Computed values

Formula & Symmetry & Case & Functional & Work function Φ [eV] \\
\hline
YPdSb & F-43m & (100) face & r²SCAN+rVV10 & 3.6 \\
SmPt2Si2 & P4/nmm, #129 & (100) facet & DFT (r2SCAN) & 4.2 \\
CaPtSi & P2$_1$3 & (210) face & DFT (r2SCAN) & 3.9 \\